First-principles data

Within HSE06, orthorhombic Ba-Cd compound BaCd in Pmma is found to have a D(E) averaged from about 0.4 eV below to about 0.4 eV above E<sub>F</sub> of 0.770 states/eV per atom, a VRH shear modulus G of 14.46 GPa, a polycrystalline Young's modulus (Hill) of 34.67 GPa, a C<sub>11</sub> of 34.23 GPa, a C<sub>12</sub> of 11.64 GPa and a C<sub>44</sub> of 17.06 GPa.

A neutral U-on-W antisite in orthorhombic uranium tungsten boride UWB<sub>4</sub> in Cmmm (24-atom cell) was studied in OFR2, where its D(E) averaged from about 0.4 eV below to about 0.4 eV above E<sub>F</sub> equals 0.704 states/eV per atom, its spin polarization near E<sub>F</sub> equals 4.38 % and its maximum spin magnetic moment on a single atom equals 1.154 μ_B.

Within PBEsol, HfMoNb in P4/nmm is found to have a D(E) averaged from about 0.4 eV below to about 0.4 eV above E<sub>F</sub> of 1.184 states/eV per atom.

Within r²SCAN, tetragonal Li-Zn-Sc-Ni compound LiZnSc<sub>4</sub>Ni<sub>2</sub> in P4/mmm is found to have a D(E) averaged from about 0.4 eV below to about 0.4 eV above E<sub>F</sub> of 0.685 states/eV per atom and a mixing energy relative to LiSc<sub>2</sub>Ni and ZnSc<sub>2</sub>Ni in the P4/mmm structure of -14.22 meV per atom.

Within r²SCAN, NbRu2Al in Fm-3m is found to have a D(E) averaged from about 0.4 eV below to about 0.4 eV above E<sub>F</sub> of 0.074 states/eV per atom.

Within vdW-DF3-opt1, Bi on the Ta site (7-fold site) in orthorhombic tantalum boride Ta<sub>3</sub>B<sub>4</sub> in Immm (1 in 15) is found to have a D(E) averaged from about 0.4 eV below to about 0.4 eV above E<sub>F</sub> of 0.286 states/eV per atom.

Fe on the Ni site (site 2 of 2) in tetragonal Rh-Ni-Cu compound RhNi<sub>4</sub>Cu<sub>15</sub> in P4/mmm (25% Fe) was studied in HSE06, where its D(E) averaged from about 0.4 eV below to about 0.4 eV above E<sub>F</sub> equals 0.329 states/eV per atom, its spin polarization near E<sub>F</sub> equals -12.35 %, its net magnetic moment of the simulation cell (spin only) equals 3.812 μ_B and its maximum spin magnetic moment on a single atom equals 3.496 μ_B.

Ag substituting for Au in TiAu2Al in Fm-3m (1 in 16) was studied in r²SCAN, where its D(E) averaged from about 0.4 eV below to about 0.4 eV above E<sub>F</sub> equals 0.534 states/eV per atom.

Rh on the Ti site in C11b PdTi<sub>2</sub> (1 in 18) was studied in HSE06, where its D(E) averaged from about 0.4 eV below to about 0.4 eV above E<sub>F</sub> equals 0.556 states/eV per atom.

Within HSE06, MgYZn4 in P6/mmm (remark: doubtful: it relaxed to a cell whose proportions differ from the given one's by over 8%) is found to have a D(E) averaged from about 0.4 eV below to about 0.4 eV above E<sub>F</sub> of 0.363 states/eV per atom.

rhombohedral vanadium gallium boride V<sub>2</sub>GaB in R3m was studied in TPSS, where its D(E) averaged from about 0.4 eV below to about 0.4 eV above E<sub>F</sub> equals 0.493 states/eV per atom.

A neutral Rh interstitial in hexagonal Mg-Rh-Ga compound Mg<sub>2</sub>RhGa in P6<sub>3</sub>/mmc (32-atom cell) was studied in MS-B86bl, where its D(E) averaged from about 0.4 eV below to about 0.4 eV above E<sub>F</sub> equals 0.416 states/eV per atom.

B2 CoGa in Pm-3m was studied in PBEsol, where its D(E) averaged from about 0.4 eV below to about 0.4 eV above E<sub>F</sub> equals 0.619 states/eV per atom.

Co on the Ni site in orthorhombic Ru-Ni-Al compound Ru<sub>3</sub>NiAl<sub>4</sub> in Pmmm (16.7% Co) was studied in PBEsol, where its D(E) averaged from about 0.4 eV below to about 0.4 eV above E<sub>F</sub> equals 0.581 states/eV per atom.

A neutral vacant Ta site (site 3 of 3) in rhombohedral MoTa<sub>3</sub>S<sub>7</sub>Se in R3m (36-atom cell) was studied in HSEsol, where its D(E) averaged from about 0.4 eV below to about 0.4 eV above E<sub>F</sub> equals 0.446 states/eV per atom.

Within r2SCAN+SOC, tetragonal Rh<sub>2</sub>SrB<sub>2</sub>N in I4/mmm is found to have a D(E) averaged from about 0.4 eV below to about 0.4 eV above E<sub>F</sub> of 0.257 states/eV per atom.